Simulation summary

vdW-DF gives Mg2Cd4Se5Te (space group P3m1) a formation energy from the elements of -0.8 eV atom⁻¹.
MACE-MPA-0 (machine-learned potential) predicts that Nb4InGa (space group C2/m) has a formation energy from the elements of -0.1 eV atom⁻¹.